First-principles data

Formula  Space group  Theory  Result
V2SrRa2O8  R3m, rhombohedral  r2SCAN  electron density-of-states effective mass 5.5 m_0; electron effective density of states (Nc) at 300 K 3.2e+20 cm⁻³; E_CB2 − E_CB1 0.21 eV; hole mass 6.4 m_0; hole DOS effective mass 17 m_0; 300 K effective density of valence-band states NV 1.7e+21 cm⁻³
KPCl6  F-43m, cubic  r²SCAN+rVV10  electron density-of-states effective mass 0.53 m_0; electron effective density of states (Nc) at 300 K 9.7e+18 cm⁻³; E_CB2 − E_CB1 4.14 eV; hole mass 2.0 m_0; hole DOS effective mass 8.3 m_0; 300 K effective density of valence-band states NV 6e+20 cm⁻³
Cm2Tc2O7  Fd-3m, cubic  r2SCAN  electron density-of-states effective mass 4.8 m_0; electron effective density of states (Nc) at 300 K 2.7e+20 cm⁻³; E(next same-spin CB) − E(lowest CB) 0.00 eV; hole mass 3.8 m_0; hole DOS effective mass 3.6 m_0; 300 K effective density of valence-band states NV 1.7e+20 cm⁻³
ScSr3As3  Cmce, orthorhombic  r²SCAN+rVV10  electron density-of-states effective mass 2.1 m_0; electron effective density of states (Nc) at 300 K 7.6e+19 cm⁻³; E_CB2 − E_CB1 0.05 eV; hole mass 1.3 m_0; hole DOS effective mass 2.0 m_0; 300 K effective density of valence-band states NV 7.2e+19 cm⁻³
C15H13ClN2O  P21, monoclinic  r²SCAN+rVV10  electron density-of-states effective mass 6.7 m_0; electron effective density of states (Nc) at 300 K 4.3e+20 cm⁻³; E_CB2 − E_CB1 0.00 eV; hole mass 7.3 m_0; hole DOS effective mass 8.4 m_0; 300 K effective density of valence-band states NV 6.1e+20 cm⁻³
RbAuSiS3  C2/m  r²SCAN+rVV10  electron density-of-states effective mass 0.56 m_0; electron effective density of states (Nc) at 300 K 1.1e+19 cm⁻³; E_CB2 − E_CB1 0.73 eV; hole mass 1.0 m_0; hole DOS effective mass 1.0 m_0; 300 K effective density of valence-band states NV 2.5e+19 cm⁻³
PuLa3Rb3O8  R-3m, rhombohedral  r2SCAN  electron density-of-states effective mass 7.6 m_0; electron effective density of states (Nc) at 300 K 5.3e+20 cm⁻³; E(next same-spin CB) − E(lowest CB) 0.05 eV; absolute energy difference between the majority- and minority-spin conduction band edges 0.96 eV; hole mass 7.1 m_0; hole DOS effective mass 4.9 m_0
CdAgCs2F6  I4/mmm, tetragonal  r2SCAN  electron density-of-states effective mass 6.8 m_0; electron effective density of states (Nc) at 300 K 4.5e+20 cm⁻³; E(next same-spin CB) − E(lowest CB) 3.71 eV; hole mass 1.3 m_0; hole DOS effective mass 1.6 m_0; 300 K effective density of valence-band states NV 4.9e+19 cm⁻³
AgBaP  P63/mmc, hexagonal  r²SCAN+rVV10  electron density-of-states effective mass 1.1 m_0; electron effective density of states (Nc) at 300 K 2.9e+19 cm⁻³; E_CB2 − E_CB1 0.06 eV; hole mass 0.22 m_0; hole DOS effective mass 0.43 m_0; 300 K effective density of valence-band states NV 7e+18 cm⁻³
CdAg2GeTe4  I-4, tetragonal  r²SCAN+rVV10  electron density-of-states effective mass 0.063 m_0; electron effective density of states (Nc) at 300 K 4e+17 cm⁻³; E_CB2 − E_CB1 1.54 eV; hole mass 0.49 m_0; hole DOS effective mass 0.78 m_0; 300 K effective density of valence-band states NV 1.7e+19 cm⁻³
ReAcO4F2  P1, triclinic  r2SCAN  electron density-of-states effective mass 8.6 m_0; electron effective density of states (Nc) at 300 K 6.3e+20 cm⁻³; E_CB2 − E_CB1 0.02 eV; hole mass 7.0 m_0; hole DOS effective mass 12 m_0; 300 K effective density of valence-band states NV 1.1e+21 cm⁻³
MnCrF4  P21/c  r²SCAN+U  electron density-of-states effective mass 0.85 m_0; electron effective density of states (Nc) at 300 K 2e+19 cm⁻³; E(next same-spin CB) − E(lowest CB) 0.36 eV; hole mass 13 m_0; hole DOS effective mass 15 m_0; 300 K effective density of valence-band states NV 1.5e+21 cm⁻³
AgYS2  Pnma, orthorhombic  r2SCAN  electron density-of-states effective mass 2.3 m_0; electron effective density of states (Nc) at 300 K 8.7e+19 cm⁻³; E_CB2 − E_CB1 0.00 eV; hole mass 0.92 m_0; hole DOS effective mass 0.93 m_0; 300 K effective density of valence-band states NV 2.2e+19 cm⁻³
ordered Rb0.5K0.5NaSe  P4mm, tetragonal  r²SCAN+rVV10  electron density-of-states effective mass 0.27 m_0; electron effective density of states (Nc) at 300 K 3.5e+18 cm⁻³; E_CB2 − E_CB1 1.45 eV; hole mass 2.0 m_0; hole DOS effective mass 4.5 m_0; 300 K effective density of valence-band states NV 2.4e+20 cm⁻³
(NH4)2PtI6  Fm-3m  r²SCAN+rVV10  electron density-of-states effective mass 0.63 m_0; electron effective density of states (Nc) at 300 K 1.2e+19 cm⁻³; E_CB2 − E_CB1 1.35 eV; hole mass 0.95 m_0; hole DOS effective mass 4.2 m_0; 300 K effective density of valence-band states NV 2.1e+20 cm⁻³
ordered Cs0.5Li0.5CuI2  I222, orthorhombic  r²SCAN+rVV10  electron density-of-states effective mass 0.58 m_0; electron effective density of states (Nc) at 300 K 1.1e+19 cm⁻³; E_CB2 − E_CB1 0.53 eV; hole mass 1.8 m_0; hole DOS effective mass 1.8 m_0; 300 K effective density of valence-band states NV 6.2e+19 cm⁻³
SnMnTeO6  P321, trigonal  r²SCAN+U  electron density-of-states effective mass 0.20 m_0; electron effective density of states (Nc) at 300 K 2.3e+18 cm⁻³; E(next same-spin CB) − E(lowest CB) 2.06 eV; absolute energy difference between the majority- and minority-spin conduction band edges 0.08 eV; hole mass 6.8 m_0; hole DOS effective mass 5.4 m_0
FrSm2CuS4  Cmcm  r²SCAN+rVV10  electron density-of-states effective mass 0.77 m_0; electron effective density of states (Nc) at 300 K 1.7e+19 cm⁻³; E_CB2 − E_CB1 0.03 eV; hole mass 2.2 m_0; hole DOS effective mass 3.3 m_0; 300 K effective density of valence-band states NV 1.5e+20 cm⁻³
Y5Si3N9  Cmce, orthorhombic  r2SCAN  electron density-of-states effective mass 2.6 m_0; electron effective density of states (Nc) at 300 K 1e+20 cm⁻³; E_CB2 − E_CB1 0.00 eV; hole mass 1.3 m_0; hole DOS effective mass 1.7 m_0; 300 K effective density of valence-band states NV 5.5e+19 cm⁻³
MnCaBaTe3  Cmcm, orthorhombic  r²SCAN+rVV10  electron density-of-states effective mass 0.54 m_0; electron effective density of states (Nc) at 300 K 1e+19 cm⁻³; E(next same-spin CB) − E(lowest CB) 0.35 eV; hole mass 1.8 m_0; hole DOS effective mass 3.2 m_0; 300 K effective density of valence-band states NV 1.5e+20 cm⁻³
C4H10N3O5P  P-1, triclinic  r²SCAN+rVV10  electron density-of-states effective mass 5.8 m_0; electron effective density of states (Nc) at 300 K 3.5e+20 cm⁻³; E_CB2 − E_CB1 0.34 eV; hole mass 31 m_0; hole DOS effective mass 20 m_0; 300 K effective density of valence-band states NV 2.2e+21 cm⁻³
InCdRbF6  Imma, orthorhombic  r2SCAN  electron density-of-states effective mass 0.55 m_0; electron effective density of states (Nc) at 300 K 1e+19 cm⁻³; E_CB2 − E_CB1 3.38 eV; hole mass 2.1 m_0; hole DOS effective mass 2.5 m_0; 300 K effective density of valence-band states NV 9.9e+19 cm⁻³
Sr5V3O12Br  P63/m  r2SCAN  electron density-of-states effective mass 14 m_0; electron effective density of states (Nc) at 300 K 1.3e+21 cm⁻³; E_CB2 − E_CB1 0.00 eV; hole mass 4.3 m_0; hole DOS effective mass 8.6 m_0; 300 K effective density of valence-band states NV 6.4e+20 cm⁻³
Be4B6O12S  I-43m  r2SCAN  electron density-of-states effective mass 1.5 m_0; electron effective density of states (Nc) at 300 K 4.6e+19 cm⁻³; E_CB2 − E_CB1 0.15 eV; hole mass 3.7 m_0; hole DOS effective mass 19 m_0; 300 K effective density of valence-band states NV 2e+21 cm⁻³
SrZnBr4  I41/a  r²SCAN+rVV10  electron density-of-states effective mass 0.35 m_0; electron effective density of states (Nc) at 300 K 5.1e+18 cm⁻³; E_CB2 − E_CB1 1.49 eV; hole mass 2.6 m_0; hole DOS effective mass 5.1 m_0; 300 K effective density of valence-band states NV 2.9e+20 cm⁻³
KSbO3  Fd-3m, cubic  r2SCAN  electron density-of-states effective mass 0.29 m_0; electron effective density of states (Nc) at 300 K 3.9e+18 cm⁻³; E_CB2 − E_CB1 2.46 eV; hole mass 3.4 m_0; hole DOS effective mass 12 m_0; 300 K effective density of valence-band states NV 1.1e+21 cm⁻³
YbSr2SbO6  P21/c, monoclinic  r2SCAN  electron density-of-states effective mass 18 m_0; electron effective density of states (Nc) at 300 K 2e+21 cm⁻³; E(next same-spin CB) − E(lowest CB) 0.00 eV; absolute energy difference between the majority- and minority-spin conduction band edges 2.97 eV; hole mass 5.0 m_0; hole DOS effective mass 3.1 m_0
Nd2O2(O2)  C2/m  r2SCAN  electron density-of-states effective mass 1.6 m_0; electron effective density of states (Nc) at 300 K 5e+19 cm⁻³; E_CB2 − E_CB1 0.60 eV; hole mass 1.6 m_0; hole DOS effective mass 3.5 m_0; 300 K effective density of valence-band states NV 1.7e+20 cm⁻³
VCeO3  P21/c, monoclinic  r²SCAN+U  electron density-of-states effective mass 7.9 m_0; electron effective density of states (Nc) at 300 K 5.6e+20 cm⁻³; E(next same-spin CB) − E(lowest CB) 0.00 eV; absolute energy difference between the majority- and minority-spin conduction band edges 0.03 eV; hole mass 30 m_0; hole DOS effective mass 10 m_0
ordered Cs0.5Li0.5PuSe2  Cmcm, orthorhombic  r²SCAN+rVV10  electron density-of-states effective mass 10 m_0; electron effective density of states (Nc) at 300 K 8.2e+20 cm⁻³; E(next same-spin CB) − E(lowest CB) 0.00 eV; hole mass 5.4 m_0; hole DOS effective mass 4.3 m_0; 300 K effective density of valence-band states NV 2.2e+20 cm⁻³
PaAlGeO6  P-31c, trigonal  r2SCAN  electron density-of-states effective mass 24 m_0; electron effective density of states (Nc) at 300 K 3e+21 cm⁻³; E_CB2 − E_CB1 0.00 eV; hole mass 1.9 m_0; hole DOS effective mass 7.3 m_0; 300 K effective density of valence-band states NV 4.9e+20 cm⁻³
ZnTl3Li3Br8  R-3m, rhombohedral  r²SCAN+rVV10  electron density-of-states effective mass 0.43 m_0; electron effective density of states (Nc) at 300 K 7e+18 cm⁻³; E_CB2 − E_CB1 0.71 eV; hole mass 0.69 m_0; hole DOS effective mass 1.1 m_0; 300 K effective density of valence-band states NV 2.9e+19 cm⁻³